{"compound": "CLu3Tl", "space_group": "Pm-3m", "system": "constrained to the La3TlC lattice", "method": "PET-OMAD-S (machine-learned potential)", "remark": "without LO-TO splitting", "highest optical phonon frequency at Γ [cm⁻¹]": 227}
{"compound": "CdZn2SSe2", "space_group": "Cm", "system": "+3% uniaxial strain along [100], other dimensions held", "method": "r2SCAN", "remark": "without LO-TO splitting", "highest optical phonon frequency at Γ [cm⁻¹]": 279}
{"compound": "Hf6N2O", "space_group": "P-31m", "method": "MACE-MPA-0 (machine-learned potential)", "remark": "without LO-TO splitting", "highest optical phonon frequency at Γ [cm⁻¹]": 472}
{"compound": "AuGeTe4", "space_group": "C2/m", "system": "+2.4% biaxial strain in the (010) plane", "method": "MACE-MPA-0 (machine-learned potential)", "remark": "without LO-TO splitting", "highest optical phonon frequency at Γ [cm⁻¹]": 158}
{"compound": "LiORb", "space_group": "F-43m", "method": "PBEsol", "remark": "without LO-TO splitting", "highest optical phonon frequency at Γ [cm⁻¹]": 268}
{"compound": "TaMo5", "space_group": "Cmmm", "system": "+1% biaxial strain in the (001) plane", "method": "EAM (force field)", "remark": "without LO-TO splitting", "highest optical phonon frequency at Γ [cm⁻¹]": 273}
{"compound": "Li3NaS4Ti", "space_group": "P-43m", "method": "PBEsol", "remark": "without LO-TO splitting", "highest optical phonon frequency at Γ [cm⁻¹]": 499}
{"compound": "molybdenum diphosphide", "space_group": "C2/m", "system": "external pressure of 12 GPa", "method": "SevenNet-l3i5 (machine-learned potential)", "remark": "without LO-TO splitting", "highest optical phonon frequency at Γ [cm⁻¹]": 471}